DFT results

We ran diffusion Monte Carlo on cohesion (with LDA's fixed nodes, against r2SCAN) on rhombohedral Ca3As2 (R-3c) and found that its ΔE_coh (DMC − DFT) is -0.24 eV per atom.

When Al2CO (R-3m) is calculated with diffusion Monte Carlo on cohesion (with LDA's fixed nodes, against r2SCAN), the ΔE_coh (DMC − DFT) is 0.01 eV per atom.

When monoclinic MgB2C3 (C2/c) is calculated with diffusion Monte Carlo on cohesion (with LDA's fixed nodes, against r2SCAN), the ΔE_coh (DMC − DFT) is -0.10 eV per atom.

When rhombohedral Cs4CNI3 (R3m) is calculated with diffusion Monte Carlo on cohesion (with LDA's fixed nodes, against r2SCAN), the ΔE_coh (DMC − DFT) is 0.11 eV per atom.

When tetragonal ZrKRb2SeClF4 (P4mm) is calculated with diffusion Monte Carlo on cohesion (with LDA's fixed nodes, against r2SCAN), the ΔE_coh (DMC − DFT) is 0.06 eV per atom.

We ran diffusion Monte Carlo on cohesion (with LDA's fixed nodes, against r2SCAN) on B1 CaS and found that its ΔE_coh (DMC − DFT) is -0.15 eV per atom.

When orthorhombic SiB2O5 (Pbam) is calculated with diffusion Monte Carlo on cohesion (with LDA's fixed nodes, against r2SCAN), the ΔE_coh (DMC − DFT) is -0.01 eV per atom.

We ran diffusion Monte Carlo on cohesion (with LDA's fixed nodes, against r2SCAN+rVV10) on monoclinic BrF5 (P21/c) and found that its ΔE_coh (DMC − DFT) is -0.30 eV per atom.